First-principles data

Pt3/Al(111), lowest flat-lying form by r²SCAN+rVV10 → minimum Pt–Pt distance within the cluster 2.79 Å, d<sub>min</sub> to surface Al 2.33 Å, sum of the Hirshfeld spin moments of the cluster atoms 0.0 μ_B, adhesion energy relative to the free cluster frozen in its supported geometry (positive = bound) 15.24 eV
clean m-HfO<sub>2</sub>(-111) surface with an adsorbed Pt_4 cluster, lowest heaped or upright form by r²SCAN+rVV10 → minimum Pt–Pt distance within the cluster 2.48 Å, d<sub>min</sub> to surface O 2.07 Å, net atomic charge summed over the cluster, Bader method -0.27 e, sum of the Hirshfeld spin moments of the cluster atoms 0.0 μ_B, adhesion energy relative to the free cluster frozen in its supported geometry (positive = bound) 6.93 eV
Pt2/Ag(111), lowest flat-lying form by r²SCAN+rVV10 → minimum Pt–Pt distance within the cluster 2.54 Å, d<sub>min</sub> to surface Ag 2.62 Å, net atomic charge summed over the cluster, Bader method -0.67 e, sum of the Hirshfeld spin moments of the cluster atoms 0.4 μ_B, adhesion energy relative to the free cluster frozen in its supported geometry (positive = bound) 5.56 eV
cluster of 6 Pt atoms on a WSe<sub>2</sub> monolayer, lowest heaped or upright form by r²SCAN+rVV10 → minimum Pt–Pt distance within the cluster 2.49 Å, d<sub>min</sub> to surface Se 2.31 Å, net atomic charge summed over the cluster, Bader method -0.34 e, sum of the Hirshfeld spin moments of the cluster atoms 1.9 μ_B, adhesion energy relative to the free cluster frozen in its supported geometry (positive = bound) 5.04 eV
Pt_6 on clean TaC(100), lowest heaped or upright form by r²SCAN+rVV10 → minimum Pt–Pt distance within the cluster 2.61 Å, d<sub>min</sub> to surface C 1.98 Å, net atomic charge summed over the cluster, Bader method -2.21 e, sum of the Hirshfeld spin moments of the cluster atoms 0.0 μ_B, adhesion energy relative to the free cluster frozen in its supported geometry (positive = bound) 17.60 eV
a 3-atom Pt cluster on Ru(0001), with a full layer of H in fcc hollows, lowest form found, including any reaction with the surface by r²SCAN+rVV10 (remark: it reacts with the surface, and a lower structure may well be missing) → minimum Pt–Pt distance within the cluster 2.69 Å, d<sub>min</sub> to surface H 1.65 Å, net atomic charge summed over the cluster, Bader method -0.15 e, sum of the Hirshfeld spin moments of the cluster atoms 0.0 μ_B, adhesion energy relative to the free cluster frozen in its supported geometry (positive = bound) 10.28 eV
a 2-atom Pt cluster on Cu(111), lowest heaped or upright form by r²SCAN+rVV10 → minimum Pt–Pt distance within the cluster 2.35 Å, d<sub>min</sub> to surface Cu 2.41 Å, net atomic charge summed over the cluster, Bader method -0.50 e, sum of the Hirshfeld spin moments of the cluster atoms 1.2 μ_B, adhesion energy relative to the free cluster frozen in its supported geometry (positive = bound) 3.58 eV
supported Pt_3 cluster on bare β-phase Mo<sub>2</sub>N(001), lowest flat-lying form by GGA-PBEsol (remark: the flat form isn't level) → minimum Pt–Pt distance within the cluster 2.51 Å, d<sub>min</sub> to surface Mo 2.54 Å, net atomic charge summed over the cluster, Bader method -1.69 e, sum of the Hirshfeld spin moments of the cluster atoms 0.0 μ_B, adhesion energy relative to the free cluster frozen in its supported geometry (positive = bound) 11.67 eV
Pt_n cluster (n = 5) on a clean wurtzite ZnO(10-10) slab, lowest flat-lying form by r²SCAN+rVV10 (remark: the flat form isn't level) → minimum Pt–Pt distance within the cluster 2.49 Å, d<sub>min</sub> to surface O 2.06 Å, net atomic charge summed over the cluster, Bader method -0.10 e, sum of the Hirshfeld spin moments of the cluster atoms 0.0 μ_B, adhesion energy relative to the free cluster frozen in its supported geometry (positive = bound) 7.60 eV
cluster of 2 Pt atoms on a WS<sub>2</sub> monolayer, lowest heaped or upright form by r²SCAN+rVV10 → minimum Pt–Pt distance within the cluster 2.36 Å, d<sub>min</sub> to surface S 2.38 Å, net atomic charge summed over the cluster, Bader method -0.05 e, sum of the Hirshfeld spin moments of the cluster atoms 1.7 μ_B, adhesion energy relative to the free cluster frozen in its supported geometry (positive = bound) 1.96 eV
Pt_5 cluster adsorbed on bare tetragonal W<sub>2</sub>N(001) adopting the β-Mo<sub>2</sub>N structure, lowest flat-lying form by GGA-PBEsol (remark: the surface is metastable, as it has a lower form) → minimum Pt–Pt distance within the cluster 2.70 Å, d<sub>min</sub> to surface N 2.39 Å, net atomic charge summed over the cluster, Bader method -3.06 e, sum of the Hirshfeld spin moments of the cluster atoms 0.0 μ_B, adhesion energy relative to the free cluster frozen in its supported geometry (positive = bound) 23.47 eV
Pt_6 on clean TiN(100), lowest heaped or upright form by r²SCAN+rVV10 → minimum Pt–Pt distance within the cluster 2.52 Å, d<sub>min</sub> to surface N 2.00 Å, net atomic charge summed over the cluster, Bader method -1.80 e, sum of the Hirshfeld spin moments of the cluster atoms 0.0 μ_B, adhesion energy relative to the free cluster frozen in its supported geometry (positive = bound) 13.36 eV
Pt_4 on clean AlN(10-10), lowest heaped or upright form by r²SCAN+rVV10 → minimum Pt–Pt distance within the cluster 2.49 Å, d<sub>min</sub> to surface N 2.11 Å, net atomic charge summed over the cluster, Bader method -0.90 e, sum of the Hirshfeld spin moments of the cluster atoms 1.8 μ_B, adhesion energy relative to the free cluster frozen in its supported geometry (positive = bound) 8.74 eV
a 3-atom Pt cluster on Ir(111), lowest flat-lying form by r²SCAN+rVV10 → minimum Pt–Pt distance within the cluster 2.59 Å, d<sub>min</sub> to surface Ir 2.54 Å, net atomic charge summed over the cluster, Bader method -0.43 e, sum of the Hirshfeld spin moments of the cluster atoms 0.0 μ_B, adhesion energy relative to the free cluster frozen in its supported geometry (positive = bound) 10.87 eV
Pt6/Ti(0001), lowest flat-lying form by GGA-PBEsol (remark: the program warned about an electronic state; the slab's magnetism may be an artefact) → minimum Pt–Pt distance within the cluster 2.72 Å, d<sub>min</sub> to surface Ti 2.42 Å, sum of the Hirshfeld spin moments of the cluster atoms 0.0 μ_B, adhesion energy relative to the free cluster frozen in its supported geometry (positive = bound) 32.29 eV
Pt5/Co(0001), lowest flat-lying form by RPBE → minimum Pt–Pt distance within the cluster 2.67 Å, d<sub>min</sub> to surface Co 2.46 Å, net atomic charge summed over the cluster, Bader method -1.62 e, sum of the Hirshfeld spin moments of the cluster atoms 2.4 μ_B, adhesion energy relative to the free cluster frozen in its supported geometry (positive = bound) 11.26 eV